compound  symmetry  case  method  remark  result
PtSbAs  P21/c  (100) surface, 12.5 Å thick  PBEsol  -  density of states within about 0.2 eV of the Fermi level 0.304 states/eV per atom
Au4In5Sn3  I-42m  -  PBEsol  -  formation energy -0.22 eV/atom
Sr6SeTe5  C2/m  -  EV93  -  hole mass (harmonic mean over directions) 0.428 m_e
GaIn5P5As  Pmm2  neutral vacant In site (Va_In) (site 5 of 5), 24-atom simulation cell, with respect to the elemental phases  r2SCAN  -  formation energy 3.94 eV
Pt2Si  P31m  -  rev-vdW-DF2  -  density of states within about 0.4 eV of the Fermi level 0.194 states/eV per atom
IrSi  P21/c  (010) surface, 15.9 Å thick  r2SCAN  -  density of states within about 0.2 eV of the Fermi level 0.219 states/eV per atom
Hf6NbC7  R-3m  neutral C interstitial, 42-atom cell, from the pure elements  PBEsol  -  formation energy 4.19 eV
InBiO3  R3c  (11-20) surface, 11.7 Å thick  r2SCAN+D3(BJ)  -  ionization energy 6.15 eV
CoCrV2  P4/mmm  (110) surface, 8.1 Å thick  N12  -  density of states within about 0.2 eV of the Fermi level 1.225 states/eV per atom; spin polarisation near the Fermi level 11.07 %; largest spin moment on one atom 0.644 μB
Ti2MnFe  P4/mmm  (110) surface, 4.1 Å film  PBEsol  -  work function 4.27 eV
Pt12ScMg3  P4/mmm  neutral Mg-on-Pt antisite defect (Mg_Pt) (site 3 of 5), 32 atoms per supercell  r2SCAN+SOC  -  density of states within about 0.4 eV of the Fermi level 0.678 states/eV per atom
AuRbTe  P63/mmc  As-on-Te substitution (As_Te), on 1 of 8 sublattice sites  BLYP+D3  doubtful: it includes the strain energy of another functional's geometry  substitution energy 0.98 eV
La2FeGaC  P4/mmm  -  PBEsol+DMFT  -  theoretical band gap 0.00 eV
TlAlAu2Ti2  P-4m2  -  PBEsol  -  bulk modulus 122 GPa
Pb4SeS2  C2/m  -  HISS  -  density of states within about 0.4 eV of the Fermi level 0.279 states/eV per atom
Cu2O3  Fdd2  -  r2SCAN  -  lattice constant a 9.577 Å; lattice constant b 11.88 Å; lattice constant c 3.447 Å